Calculated properties

scandium aluminate (I4/mcm), in the unit cell of YAlO3 by r²SCAN → computed smallest direct gap 2.853 eV
CrNiSe2 (P-3m1), under uniaxial strain of +0.8% in the [1-100] direction by r²SCAN → density of states within about 0.2 eV of the Fermi level 0.299 states/eV per atom, spin polarisation near the Fermi level 97.65 %, largest spin moment on one atom 3.006 μB
cobalt aluminide (Pm-3m), in the unit cell of RhAl by r²SCAN → mean distance to the nearest neighbour 2.579 Å, mean distance from the Co site to its 8 nearest neighbours 2.579 Å
Sr3Hf2SnO9 (P-3m1) by WC → mean electron effective mass 0.38 m_e